Relaxed structures from a DFT study of SiCl4 adsorbed on Si-terminated NiSi2(111) precovered with 1.7 PF3 per nm²

They can include metastable forms and reference structures, such as a clean host or a free molecule. Learned potentials proposed many of the starting structures, and made any amorphous part.

A slab (Cl4F6Ni36P2Si73), relaxed in rev-vdW-DF2 with the first 54 atoms held:
121
Lattice="11.5344 0 0 -5.7672 9.9891 0 0 0 30" pbc="T T F"
Si 0 2.22 6
Si 3.845 2.22 6
Si 7.69 2.22 6
Si -1.922 5.55 6
Si 1.922 5.55 6
Si 5.767 5.55 6
Si -3.845 8.879 6
Si 0 8.879 6
Si 3.845 8.879 6
Ni 1.922 1.11 6.785
Ni 5.767 1.11 6.785
Ni 9.612 1.11 6.785
Ni 0 4.44 6.785
Ni 3.845 4.44 6.785
Ni 7.69 4.44 6.785
Ni -1.922 7.769 6.785
Ni 1.922 7.769 6.785
Ni 5.767 7.769 6.785
Si 0 0 7.57
Si 3.845 0 7.57
Si 7.69 0 7.57
Si -1.922 3.33 7.57
Si 1.922 3.33 7.57
Si 5.767 3.33 7.57
Si -3.845 6.659 7.57
Si 0 6.659 7.57
Si 3.845 6.659 7.57
Si 1.922 1.11 9.139
Si 5.767 1.11 9.139
Si 9.612 1.11 9.139
Si 0 4.44 9.139
Si 3.845 4.44 9.139
Si 7.69 4.44 9.139
Si -1.922 7.769 9.139
Si 1.922 7.769 9.139
Si 5.767 7.769 9.139
Ni 0 0 9.924
Ni 3.845 0 9.924
Ni 7.69 0 9.924
Ni -1.922 3.33 9.924
Ni 1.922 3.33 9.924
Ni 5.767 3.33 9.924
Ni -3.845 6.659 9.924
Ni 0 6.659 9.924
Ni 3.845 6.659 9.924
Si 0 2.22 10.709
Si 3.845 2.22 10.709
Si 7.69 2.22 10.709
Si -1.922 5.55 10.709
Si 1.922 5.55 10.709
Si 5.767 5.55 10.709
Si -3.845 8.879 10.709
Si 0 8.879 10.709
Si 3.845 8.879 10.709
Si -1.891 3.312 12.276
Si 1.955 3.31 12.273
Si 5.8 3.311 12.273
Si -3.812 6.64 12.273
Si 0.032 6.64 12.273
Si 3.877 6.641 12.275
Si -5.734 9.971 12.273
Si -1.89 9.971 12.279
Si 1.956 9.971 12.273
Ni 0.037 2.198 13.063
Ni 3.88 2.203 13.065
Ni 7.721 2.198 13.064
Ni -1.888 5.533 13.064
Ni 1.953 5.526 13.056
Ni 5.805 5.527 13.056
Ni -3.813 8.857 13.065
Ni 0.038 8.857 13.064
Ni 3.881 8.865 13.056
Si 3.882 4.426 13.848
Si 7.73 4.416 13.849
Si 1.967 7.743 13.848
Si 5.798 7.744 13.848
Si 1.96 1.088 13.857
Si 5.804 1.087 13.856
Si 9.649 1.093 13.852
Si 0.033 4.417 13.852
Si -1.884 7.748 13.856
Si 0.067 2.181 15.449
Si 3.898 2.236 15.447
Si 7.73 2.181 15.448
Si -1.869 5.535 15.448
Si 1.942 5.498 15.436
Si 5.854 5.499 15.436
Si -3.832 8.825 15.447
Si 0.094 8.825 15.445
Si 3.899 8.889 15.437
Ni 1.984 1.074 16.164
Ni 5.814 1.074 16.164
Ni 9.665 1.088 16.162
Ni 0.046 4.405 16.161
Ni 3.899 4.431 16.158
Ni 7.752 4.404 16.157
Ni -1.868 7.747 16.164
Ni 1.996 7.727 16.157
Ni 5.802 7.727 16.158
Si -1.87 3.3 16.845
Si 3.899 6.628 16.811
Si -1.868 9.958 16.803
Si 1.981 3.301 16.935
Si 5.814 3.299 16.931
Si -3.795 6.634 16.932
Si 0.058 6.634 16.931
Si -5.712 9.953 16.935
Si 1.974 9.952 16.932
P -1.882 9.963 19.144
P 3.897 6.626 19.164
F 3.884 1.36 19.881
F 2.695 5.931 19.897
F 5.098 5.93 19.897
F 3.898 8.012 19.901
F -3.085 9.269 19.877
F -0.683 9.268 19.885
Cl -0.228 2.365 20.181
Cl 7.974 2.385 20.169
Cl -1.878 5.26 20.156
Si -1.891 3.341 20.843
Cl -1.899 3.356 22.88

A slab (Cl4F6Ni36P2Si73), relaxed in rev-vdW-DF2 with the first 54 atoms held:
121
Lattice="11.5344 0 0 -5.7672 9.9891 0 0 0 30" pbc="T T F"
Si 0 2.22 6
Si 3.845 2.22 6
Si 7.69 2.22 6
Si -1.922 5.55 6
Si 1.922 5.55 6
Si 5.767 5.55 6
Si -3.845 8.879 6
Si 0 8.879 6
Si 3.845 8.879 6
Ni 1.922 1.11 6.785
Ni 5.767 1.11 6.785
Ni 9.612 1.11 6.785
Ni 0 4.44 6.785
Ni 3.845 4.44 6.785
Ni 7.69 4.44 6.785
Ni -1.922 7.769 6.785
Ni 1.922 7.769 6.785
Ni 5.767 7.769 6.785
Si 0 0 7.57
Si 3.845 0 7.57
Si 7.69 0 7.57
Si -1.922 3.33 7.57
Si 1.922 3.33 7.57
Si 5.767 3.33 7.57
Si -3.845 6.659 7.57
Si 0 6.659 7.57
Si 3.845 6.659 7.57
Si 1.922 1.11 9.139
Si 5.767 1.11 9.139
Si 9.612 1.11 9.139
Si 0 4.44 9.139
Si 3.845 4.44 9.139
Si 7.69 4.44 9.139
Si -1.922 7.769 9.139
Si 1.922 7.769 9.139
Si 5.767 7.769 9.139
Ni 0 0 9.924
Ni 3.845 0 9.924
Ni 7.69 0 9.924
Ni -1.922 3.33 9.924
Ni 1.922 3.33 9.924
Ni 5.767 3.33 9.924
Ni -3.845 6.659 9.924
Ni 0 6.659 9.924
Ni 3.845 6.659 9.924
Si 0 2.22 10.709
Si 3.845 2.22 10.709
Si 7.69 2.22 10.709
Si -1.922 5.55 10.709
Si 1.922 5.55 10.709
Si 5.767 5.55 10.709
Si -3.845 8.879 10.709
Si 0 8.879 10.709
Si 3.845 8.879 10.709
Si -1.889 3.31 12.273
Si 1.956 3.311 12.273
Si 5.799 3.311 12.276
Si -3.812 6.64 12.273
Si 0.032 6.641 12.275
Si 3.878 6.64 12.273
Si -5.735 9.971 12.279
Si -1.889 9.971 12.273
Si 1.956 9.971 12.273
Ni 0.036 2.203 13.065
Ni 3.877 2.198 13.064
Ni 7.727 2.198 13.063
Ni -1.891 5.526 13.056
Ni 1.961 5.527 13.056
Ni 5.802 5.533 13.064
Ni -3.806 8.857 13.064
Ni 0.036 8.864 13.056
Ni 3.877 8.857 13.065
Si 0.038 4.426 13.848
Si 3.886 4.416 13.85
Si -1.877 7.743 13.847
Si 1.954 7.743 13.848
Si 1.96 1.087 13.857
Si 5.804 1.093 13.852
Si 9.65 1.088 13.856
Si 7.723 4.416 13.851
Si 5.806 7.748 13.857
Si 0.054 2.235 15.447
Si 3.885 2.18 15.448
Si 7.757 2.181 15.449
Si -1.902 5.498 15.436
Si 2.011 5.499 15.437
Si 5.822 5.534 15.448
Si -3.75 8.825 15.445
Si 3.859 8.825 15.447
Si 0.055 8.888 15.436
Ni 1.97 1.073 16.164
Ni 5.821 1.087 16.161
Ni 9.674 1.074 16.163
Ni 0.055 4.43 16.158
Ni 3.908 4.403 16.159
Ni 7.736 4.404 16.161
Ni -1.848 7.727 16.157
Ni 1.959 7.726 16.158
Ni 5.823 7.747 16.164
Si 5.821 3.299 16.846
Si 0.055 6.628 16.811
Si -5.712 9.958 16.803
Si -1.863 3.3 16.934
Si 1.971 3.299 16.933
Si -3.786 6.633 16.931
Si 3.896 6.633 16.933
Si -1.87 9.951 16.932
Si 1.978 9.952 16.934
P -5.732 9.971 19.143
P 0.049 6.634 19.164
F 0.032 1.372 19.875
F -1.154 5.942 19.898
F 1.249 5.941 19.902
F 0.049 8.023 19.895
F -4.536 9.281 19.892
F 4.597 9.28 19.877
Cl 4.188 2.333 20.175
Cl 7.52 2.311 20.16
Cl 5.873 5.207 20.175
Si 5.864 3.282 20.844
Cl 5.873 3.276 22.881

A slab (Cl4F6Ni36P2Si73), relaxed in rev-vdW-DF2 with the first 54 atoms held:
121
Lattice="11.5344 0 0 -5.7672 9.9891 0 0 0 30" pbc="T T F"
Si 0 2.22 6
Si 3.845 2.22 6
Si 7.69 2.22 6
Si -1.922 5.55 6
Si 1.922 5.55 6
Si 5.767 5.55 6
Si -3.845 8.879 6
Si 0 8.879 6
Si 3.845 8.879 6
Ni 1.922 1.11 6.785
Ni 5.767 1.11 6.785
Ni 9.612 1.11 6.785
Ni 0 4.44 6.785
Ni 3.845 4.44 6.785
Ni 7.69 4.44 6.785
Ni -1.922 7.769 6.785
Ni 1.922 7.769 6.785
Ni 5.767 7.769 6.785
Si 0 0 7.57
Si 3.845 0 7.57
Si 7.69 0 7.57
Si -1.922 3.33 7.57
Si 1.922 3.33 7.57
Si 5.767 3.33 7.57
Si -3.845 6.659 7.57
Si 0 6.659 7.57
Si 3.845 6.659 7.57
Si 1.922 1.11 9.139
Si 5.767 1.11 9.139
Si 9.612 1.11 9.139
Si 0 4.44 9.139
Si 3.845 4.44 9.139
Si 7.69 4.44 9.139
Si -1.922 7.769 9.139
Si 1.922 7.769 9.139
Si 5.767 7.769 9.139
Ni 0 0 9.924
Ni 3.845 0 9.924
Ni 7.69 0 9.924
Ni -1.922 3.33 9.924
Ni 1.922 3.33 9.924
Ni 5.767 3.33 9.924
Ni -3.845 6.659 9.924
Ni 0 6.659 9.924
Ni 3.845 6.659 9.924
Si 0 2.22 10.709
Si 3.845 2.22 10.709
Si 7.69 2.22 10.709
Si -1.922 5.55 10.709
Si 1.922 5.55 10.709
Si 5.767 5.55 10.709
Si -3.845 8.879 10.709
Si 0 8.879 10.709
Si 3.845 8.879 10.709
Si -1.89 3.31 12.273
Si 1.956 3.311 12.273
Si 5.799 3.311 12.276
Si -3.812 6.64 12.273
Si 0.032 6.641 12.275
Si 3.878 6.64 12.273
Si -5.735 9.97 12.279
Si -1.889 9.971 12.273
Si 1.956 9.971 12.273
Ni 0.036 2.203 13.065
Ni 3.876 2.198 13.064
Ni 7.727 2.198 13.063
Ni -1.892 5.526 13.056
Ni 1.961 5.527 13.056
Ni 5.802 5.533 13.064
Ni -3.807 8.857 13.064
Ni 0.036 8.864 13.056
Ni 3.877 8.857 13.065
Si 0.038 4.426 13.848
Si 3.886 4.416 13.85
Si -1.877 7.743 13.847
Si 1.953 7.743 13.848
Si 1.96 1.087 13.857
Si 5.804 1.093 13.852
Si 9.65 1.088 13.856
Si 7.723 4.416 13.852
Si 5.805 7.748 13.856
Si 0.054 2.235 15.447
Si 3.885 2.18 15.448
Si 7.757 2.181 15.449
Si -1.902 5.498 15.436
Si 2.01 5.499 15.437
Si 5.821 5.534 15.448
Si -3.75 8.825 15.445
Si 3.858 8.825 15.447
Si 0.055 8.888 15.436
Ni 1.969 1.073 16.164
Ni 5.821 1.087 16.162
Ni 9.674 1.074 16.163
Ni 0.055 4.43 16.158
Ni 3.907 4.403 16.158
Ni 7.736 4.404 16.161
Ni -1.848 7.727 16.157
Ni 1.958 7.726 16.158
Ni 5.822 7.747 16.164
Si 5.82 3.299 16.846
Si 0.054 6.628 16.811
Si -5.713 9.958 16.803
Si -1.863 3.3 16.934
Si 1.97 3.299 16.932
Si -3.786 6.633 16.932
Si 3.895 6.634 16.932
Si -1.871 9.951 16.932
Si 1.978 9.953 16.935
P -5.731 9.969 19.143
P 0.05 6.628 19.164
F 0.029 1.37 19.875
F -1.152 5.933 19.897
F 1.251 5.934 19.9
F 0.049 8.015 19.899
F -4.533 9.281 19.89
F 4.6 9.275 19.877
Cl 4.169 2.328 20.171
Cl 7.501 2.364 20.173
Cl 5.804 5.231 20.165
Si 5.824 3.309 20.844
Cl 5.823 3.315 22.881

A slab (Cl4F6Ni36P2Si73), relaxed in rev-vdW-DF2 with the first 54 atoms held:
121
Lattice="11.5344 0 0 -5.7672 9.9891 0 0 0 30" pbc="T T F"
Si 0 2.22 6
Si 3.845 2.22 6
Si 7.69 2.22 6
Si -1.922 5.55 6
Si 1.922 5.55 6
Si 5.767 5.55 6
Si -3.845 8.879 6
Si 0 8.879 6
Si 3.845 8.879 6
Ni 1.922 1.11 6.785
Ni 5.767 1.11 6.785
Ni 9.612 1.11 6.785
Ni 0 4.44 6.785
Ni 3.845 4.44 6.785
Ni 7.69 4.44 6.785
Ni -1.922 7.769 6.785
Ni 1.922 7.769 6.785
Ni 5.767 7.769 6.785
Si 0 0 7.57
Si 3.845 0 7.57
Si 7.69 0 7.57
Si -1.922 3.33 7.57
Si 1.922 3.33 7.57
Si 5.767 3.33 7.57
Si -3.845 6.659 7.57
Si 0 6.659 7.57
Si 3.845 6.659 7.57
Si 1.922 1.11 9.139
Si 5.767 1.11 9.139
Si 9.612 1.11 9.139
Si 0 4.44 9.139
Si 3.845 4.44 9.139
Si 7.69 4.44 9.139
Si -1.922 7.769 9.139
Si 1.922 7.769 9.139
Si 5.767 7.769 9.139
Ni 0 0 9.924
Ni 3.845 0 9.924
Ni 7.69 0 9.924
Ni -1.922 3.33 9.924
Ni 1.922 3.33 9.924
Ni 5.767 3.33 9.924
Ni -3.845 6.659 9.924
Ni 0 6.659 9.924
Ni 3.845 6.659 9.924
Si 0 2.22 10.709
Si 3.845 2.22 10.709
Si 7.69 2.22 10.709
Si -1.922 5.55 10.709
Si 1.922 5.55 10.709
Si 5.767 5.55 10.709
Si -3.845 8.879 10.709
Si 0 8.879 10.709
Si 3.845 8.879 10.709
Si -1.89 3.31 12.273
Si 1.956 3.311 12.273
Si 5.799 3.311 12.276
Si -3.812 6.64 12.273
Si 0.032 6.641 12.275
Si 3.878 6.64 12.273
Si -5.735 9.971 12.279
Si -1.889 9.971 12.273
Si 1.956 9.971 12.273
Ni 0.036 2.203 13.065
Ni 3.876 2.198 13.064
Ni 7.727 2.198 13.063
Ni -1.891 5.526 13.056
Ni 1.961 5.527 13.056
Ni 5.802 5.533 13.064
Ni -3.807 8.857 13.064
Ni 0.036 8.864 13.056
Ni 3.877 8.857 13.065
Si 0.038 4.426 13.848
Si 3.886 4.416 13.85
Si -1.877 7.743 13.847
Si 1.953 7.743 13.848
Si 1.96 1.087 13.857
Si 5.804 1.093 13.852
Si 9.65 1.088 13.856
Si 7.723 4.416 13.852
Si 5.806 7.748 13.856
Si 0.054 2.235 15.447
Si 3.885 2.18 15.448
Si 7.757 2.181 15.449
Si -1.902 5.498 15.436
Si 2.01 5.499 15.437
Si 5.822 5.534 15.448
Si -3.75 8.825 15.445
Si 3.858 8.825 15.447
Si 0.055 8.888 15.436
Ni 1.969 1.073 16.164
Ni 5.821 1.087 16.161
Ni 9.674 1.074 16.163
Ni 0.055 4.43 16.158
Ni 3.908 4.403 16.158
Ni 7.736 4.404 16.161
Ni -1.849 7.727 16.157
Ni 1.958 7.726 16.158
Ni 5.823 7.747 16.164
Si 5.82 3.299 16.845
Si 0.054 6.628 16.811
Si -5.712 9.957 16.803
Si -1.863 3.3 16.934
Si 1.97 3.299 16.932
Si -3.786 6.633 16.932
Si 3.896 6.633 16.932
Si -1.871 9.951 16.932
Si 1.978 9.952 16.935
P -5.729 9.966 19.144
P 0.05 6.63 19.164
F 0.035 1.365 19.878
F -1.152 5.936 19.897
F 1.251 5.936 19.9
F 0.05 8.017 19.898
F -4.531 9.274 19.888
F 4.602 9.273 19.877
Cl 4.169 2.336 20.17
Cl 7.501 2.339 20.168
Cl 5.833 5.223 20.168
Si 5.835 3.3 20.843
Cl 5.836 3.3 22.88

A slab (Cl4F6Ni36P2Si73), relaxed in rev-vdW-DF2 with the first 54 atoms held:
121
Lattice="11.5344 0 0 -5.7672 9.9891 0 0 0 30" pbc="T T F"
Si 0 2.22 6
Si 3.845 2.22 6
Si 7.69 2.22 6
Si -1.922 5.55 6
Si 1.922 5.55 6
Si 5.767 5.55 6
Si -3.845 8.879 6
Si 0 8.879 6
Si 3.845 8.879 6
Ni 1.922 1.11 6.785
Ni 5.767 1.11 6.785
Ni 9.612 1.11 6.785
Ni 0 4.44 6.785
Ni 3.845 4.44 6.785
Ni 7.69 4.44 6.785
Ni -1.922 7.769 6.785
Ni 1.922 7.769 6.785
Ni 5.767 7.769 6.785
Si 0 0 7.57
Si 3.845 0 7.57
Si 7.69 0 7.57
Si -1.922 3.33 7.57
Si 1.922 3.33 7.57
Si 5.767 3.33 7.57
Si -3.845 6.659 7.57
Si 0 6.659 7.57
Si 3.845 6.659 7.57
Si 1.922 1.11 9.139
Si 5.767 1.11 9.139
Si 9.612 1.11 9.139
Si 0 4.44 9.139
Si 3.845 4.44 9.139
Si 7.69 4.44 9.139
Si -1.922 7.769 9.139
Si 1.922 7.769 9.139
Si 5.767 7.769 9.139
Ni 0 0 9.924
Ni 3.845 0 9.924
Ni 7.69 0 9.924
Ni -1.922 3.33 9.924
Ni 1.922 3.33 9.924
Ni 5.767 3.33 9.924
Ni -3.845 6.659 9.924
Ni 0 6.659 9.924
Ni 3.845 6.659 9.924
Si 0 2.22 10.709
Si 3.845 2.22 10.709
Si 7.69 2.22 10.709
Si -1.922 5.55 10.709
Si 1.922 5.55 10.709
Si 5.767 5.55 10.709
Si -3.845 8.879 10.709
Si 0 8.879 10.709
Si 3.845 8.879 10.709
Si -1.889 3.31 12.273
Si 1.956 3.311 12.273
Si 5.799 3.311 12.276
Si -3.812 6.64 12.273
Si 0.032 6.641 12.275
Si 3.878 6.64 12.273
Si -5.735 9.97 12.279
Si -1.889 9.971 12.273
Si 1.956 9.97 12.273
Ni 0.036 2.203 13.065
Ni 3.877 2.198 13.064
Ni 7.727 2.198 13.063
Ni -1.891 5.526 13.056
Ni 1.961 5.527 13.056
Ni 5.802 5.533 13.064
Ni -3.806 8.857 13.064
Ni 0.036 8.864 13.056
Ni 3.877 8.857 13.065
Si 0.038 4.426 13.848
Si 3.886 4.416 13.85
Si -1.877 7.743 13.847
Si 1.954 7.743 13.848
Si 1.96 1.087 13.857
Si 5.804 1.093 13.852
Si 9.65 1.088 13.857
Si 7.723 4.416 13.851
Si 5.806 7.748 13.856
Si 0.054 2.235 15.447
Si 3.885 2.18 15.448
Si 7.758 2.181 15.449
Si -1.902 5.498 15.436
Si 2.011 5.498 15.437
Si 5.822 5.534 15.448
Si -3.75 8.825 15.445
Si 3.859 8.825 15.447
Si 0.055 8.888 15.436
Ni 1.97 1.073 16.164
Ni 5.822 1.087 16.161
Ni 9.675 1.074 16.163
Ni 0.055 4.43 16.158
Ni 3.908 4.403 16.158
Ni 7.737 4.404 16.161
Ni -1.848 7.726 16.157
Ni 1.958 7.726 16.158
Ni 5.823 7.747 16.164
Si 5.821 3.299 16.846
Si 0.055 6.628 16.811
Si -5.712 9.957 16.803
Si -1.863 3.3 16.934
Si 1.971 3.299 16.933
Si -3.786 6.633 16.931
Si 3.896 6.633 16.933
Si -1.87 9.951 16.932
Si 1.978 9.952 16.934
P -5.724 9.962 19.143
P 0.049 6.629 19.164
F 0.043 1.36 19.88
F -1.153 5.934 19.896
F 1.25 5.935 19.9
F 0.048 8.016 19.899
F -4.526 9.268 19.884
F 4.607 9.27 19.878
Cl 4.18 2.323 20.177
Cl 7.511 2.325 20.161
Cl 5.844 5.209 20.17
Si 5.848 3.286 20.844
Cl 5.859 3.285 22.881
